Crystal & Symmetry & System & Method & Remark & Result \\
\hline
MoCu5 & R-3c & +3% biaxial strain in the (0001) plane & r2SCAN+rVV10 & - & D(E) averaged from about 0.4 eV below to about 0.4 eV above E_F 0.764 states/eV per atom; energy difference ΔE with respect to the unstrained lattice 18.98 meV/atom; half-trace of the in-plane stress tensor (compression negative) 7.720 GPa \\
tetragonal O7Ru2Sr3 & I4/mmm & - & TPSS & - & D(E) averaged from about 0.4 eV below to about 0.4 eV above E_F 0.325 states/eV per atom; degree of spin polarisation around E_F -43.98 %; highest spin magnetic moment among all atomic sites 1.385 μ_B \\
trigonal ordered NbS1.5Se0.5 & P3m1 & - & vdW-DF-C09 & doubtful & D(E) averaged from about 0.4 eV below to about 0.4 eV above E_F 0.697 states/eV per atom \\
monoclinic FeZn13 & C2/m & (001)-plane biaxial strain: -0.8% & DFT-r2SCAN & - & D(E) averaged from about 0.4 eV below to about 0.4 eV above E_F 0.266 states/eV per atom \\